ordered InP<sub>0.25</sub>As<sub>0.25</sub>Sb<sub>0.5</sub> [Cm, monoclinic] was studied in revTPSS (remark: doubtful: it includes the strain energy of another functional's geometry), where its ΔE<sub>f</sub> equals -0.06 eV atom⁻¹.
Within DFT (PBE), ordered In<sub>0.2</sub>Ga<sub>0.6</sub>Al<sub>0.2</sub>P [Imm2, orthorhombic] is found to have a ΔE<sub>f</sub> of -0.42 eV atom⁻¹.